Calculated properties

Within HSE06 (relaxed in HSE06), amorphous InGaZnO4 (quenching rate = 270 K/ps) containing one interstitial O2 molecule (remark: a learned potential made the glass; not checked against measurements, and a related check on crystals missed) is found to have a σ[ε(0/-2)] across void-adjacent sites of 0.20 eV, a σ[ε(0/-1)] across void-adjacent sites of 0.26 eV and a σ[ε(-1/-2)] across void-adjacent sites of 0.28 eV.
(O2)_i in amorphous In–Ga–Zn–O (In:Ga:Zn = 1:3:6) was studied in HSE06 (relaxed in HSE06) (remark: a learned potential made the glass; not checked against measurements, and a related check on crystals missed), where its σ[ε(0/-2)] across void-adjacent sites equals 0.29 eV, its σ[ε(0/-1)] across void-adjacent sites equals 0.32 eV and its σ[ε(-1/-2)] across void-adjacent sites equals 0.38 eV.
Within HSE06 (relaxed in HSE06), interstitial O2 in amorphous In-Zn-O (In:Zn = 1:5) (remark: a learned potential made the glass; not checked against measurements, and a related check on crystals missed) is found to have a σ[ε(-1/-2)] across void-adjacent sites of 0.47 eV.
Within HSE06 (relaxed in HSE06), (O2)_i in amorphous In–Ga–Zn–O (In:Ga:Zn = 2:1:3) (remark: a learned potential made the glass; not checked against measurements, and a related check on crystals missed) is found to have a σ[ε(0/-2)] across void-adjacent sites of 0.26 eV, a σ[ε(0/-1)] across void-adjacent sites of 0.32 eV and a σ[ε(-1/-2)] across void-adjacent sites of 0.37 eV.
an interstitial O2 molecule in amorphous In-Ga-Zn oxide (In:Ga:Zn = 2:1:1) was studied in HSE06 (remark: a learned potential made the glass; not checked against measurements, and a related check on crystals missed), where its σ[ε(0/-2)] across void-adjacent sites equals 0.29 eV, its σ[ε(0/-1)] across void-adjacent sites equals 0.33 eV and its σ[ε(-1/-2)] across void-adjacent sites equals 0.39 eV.